DFT results

Within r²SCAN, antiperovskite AlTi3C (+1.5% uniaxial strain along [110]) is found to have an electronic density of states near the Fermi level (within about 0.2 eV) of 0.580 states/eV per atom, an E(ε) − E(0) of 2.433 meV atom⁻¹ and a uniaxial tensile stress (negative in compression) of 3.574 GPa.
rhombohedral ordered Sn0.375Si0.625 in R3m (on the lattice of Ge3Si5) was studied in GGA-PBEsol, where its electronic density of states near the Fermi level (within about 0.2 eV) equals 0.237 states/eV per atom.
Within GGA-PBEsol, rhombohedral Ta-Cr compound Ta4Cr in R-3m is found to have an electronic density of states near the Fermi level (within about 0.2 eV) of 1.145 states/eV per atom.
Within DFT-LDA, PtCu2Al2 in P3m1 is found to have an electronic density of states near the Fermi level (within about 0.2 eV) of 0.310 states/eV per atom.
rhombohedral lanthanum boride (La2B) in R-3m was studied in optB86b-vdW+U+SOC, where its electronic density of states near the Fermi level (within about 0.2 eV) equals 1.055 states/eV per atom.
Within HSE, Ca2Co2BSi in Immm (-3% biaxial strain in the (100) plane) is found to have an electronic density of states near the Fermi level (within about 0.2 eV) of 0.282 states/eV per atom and an average in-plane stress (tensile positive) of -5.612 GPa.
Within GGA-PBEsol, orthorhombic Ni-Cu-Al compound NiCuAl in Imma (on the lattice of TiCuAl) is found to have an electronic density of states near the Fermi level (within about 0.2 eV) of 0.544 states/eV per atom.
Within PBEsol+SOC, CrSnO2 in P63/mmc (+1.5% biaxial strain in the (11-20) plane) (remark: doubtful: the average over energy may be far from the value at the Fermi level itself, and can even change the other way) is found to have an electronic density of states near the Fermi level (within about 0.2 eV) of 0.150 states/eV per atom.
Within r²SCAN, tetragonal Sc-Zn-In compound ScZnIn2 in P4/mmm is found to have an electronic density of states near the Fermi level (within about 0.2 eV) of 0.306 states/eV per atom and an avg. Fermi velocity v_F of 8.363 10⁵ m/s.
Within GGA-PBEsol, YMn2Sn2 in I4/mmm (remark: not the ground state) is found to have an electronic density of states near the Fermi level (within about 0.2 eV) of 0.659 states/eV per atom, a spin polarisation of the electronic states near the Fermi level of -23.22 % and a highest spin moment of any atom of 2.488 Bohr magnetons.
tetragonal ruthenium monoaluminide (RuAl) in P4/mmm was studied in MS0, where its electronic density of states near the Fermi level (within about 0.2 eV) equals 0.771 states/eV per atom and its avg. Fermi velocity v_F equals 5.695 10⁵ m/s.
hexagonal hafnium zirconium tin nitride (HfZrSnN) in P-6m2 was studied in LDA+SOC, where its electronic density of states near the Fermi level (within about 0.2 eV) equals 0.409 states/eV per atom.
Co4Rh in I4/m (+2% biaxial strain in the (001) plane) was studied in DFT-LDA, where its electronic density of states near the Fermi level (within about 0.2 eV) equals 1.523 states/eV per atom, its spin polarisation of the electronic states near the Fermi level equals -42.15 % and its highest spin moment of any atom equals 1.679 Bohr magnetons.
Within r2SCAN+rVV10, orthorhombic Sc-Ir-Ag compound Sc3Ir2Ag in Cmmm (on the lattice of Sc3Ir2Cu) is found to have an electronic density of states near the Fermi level (within about 0.2 eV) of 0.468 states/eV per atom.
MgTi3N in Pm-3m was studied in vdW-DF, where its electronic density of states near the Fermi level (within about 0.2 eV) equals 0.683 states/eV per atom.
Within GGA-PBEsol, orthorhombic vanadium boride (V2B3) in Cmcm (-1% biaxial strain in the (001) plane) is found to have an electronic density of states near the Fermi level (within about 0.2 eV) of 0.379 states/eV per atom, an E(ε) − E(0) of 3.592 meV atom⁻¹ and an average in-plane stress (tensile positive) of -7.277 GPa.